DFT results

* β-Si3N4(0001) with 6.0 NH2 and 6.0 NH per nm², N atom (in C4H12NSi; bonded to 2 C and Si; accepting an H bond from N) of the adsorbed product of the step N-H* + SiMe2(NMe2)2 → N-SiMe2(NMe2)* + HNMe2, coverage 0.67 per nm²: r2SCAN on r2SCAN+rVV10 geometries (remark: the product may have lower forms) Q_Bader of N (ground state) -1.54 e, N Bader charge (core-hole state, incl. hole charge) -1.33 e, screening electrons gained by the adsorbate with the core hole (Bader count, which overstates charge transfer) 0.11
* GaN, vacancy–As defect pair (Va(N)–As(N)), charge +1, atom: N with 4 Ga at 1.90 to 2.00 Å, 3.2 Å from the defect: r2SCAN meta-GGA QTAIM atomic charge of N in the ground state -1.59 e, Δq_Bader(N) relative to the pristine bulk 0.02 e
* AlN, H–vacancy defect pair (Hᵢ–Va(Al)), charge -2: r2SCAN meta-GGA Q_N (Bader, single atom at r = 1.5 Å from the defect centre) -2.10 e, N Bader charge averaged over 2 atoms located 2.3 Å from the center of the defect -2.33 e, Q_N (Bader, single atom at r = 2.4 Å from the defect centre) -2.34 e, Al Bader charge averaged over 3 atoms located 2.7 Å from the center of the defect 2.40 e, Q_N (Bader, single atom at r = 3.0 Å from the defect centre) -2.40 e, Q_Al (Bader, single atom at r = 3.0 Å from the defect centre) 2.40 e
* α-cristobalite SiO₂(101) surface with 4.9 F atoms per nm², N atom (bonded to 2 C and Si, and to Si of the surface) of intact adsorbed SiMe3(NMe2), coverage 0.61 per nm²: r2SCAN on r2SCAN+rVV10 geometries Q_Bader of N (ground state) -1.52 e, N Bader charge (core-hole state, incl. hole charge) -1.33 e, screening electrons gained by the adsorbate with the core hole (Bader count, which overstates charge transfer) 0.13
* clean TiN(100), surface N atom (bonded to 5 Ti, and to B of the adsorbate; 0.1 Å above the adsorbate-free surface's top heavy atom) beside intact adsorbed BF3, coverage 0.86 per nm²: r2SCAN on r2SCAN+rVV10 geometries Q_Bader of N (ground state) -1.99 e, N Bader charge (core-hole state, incl. hole charge) -1.60 e
* HfO₂(1̄11) (monoclinic, clean surface), N atom (bonded to 2 H and N, and to Hf of the surface) of intact adsorbed N2H4, coverage 0.76 per nm²: r2SCAN on r2SCAN+rVV10 geometries Q_Bader of N (ground state) -0.88 e, N Bader charge (core-hole state, incl. hole charge) -0.98 e, screening electrons gained by the adsorbate with the core hole (Bader count, which overstates charge transfer) 0.22
* bare RuAl(110), N atom (bonded to 2 C and Si, and to Ru of the surface; one of 2 alike) of intact adsorbed SiMe2(NMe2)2, coverage 1.00 per nm²: r2SCAN on r2SCAN+rVV10 geometries Q_Bader of N (ground state) -1.43 e
* clean C54-TiSi₂(001) slab, N atom (bonded to H and 2 C, and to Ti of the surface) of intact adsorbed pyrrole, coverage 0.64 per nm²: r2SCAN on r2SCAN+rVV10 geometries (remark: the thin slab distorts; the surface is metastable, as it has a lower form) Q_Bader of N (ground state) -1.25 e, N Bader charge (core-hole state, incl. hole charge) -1.22 e, screening electrons gained by the adsorbate with the core hole (Bader count, which overstates charge transfer) 0.51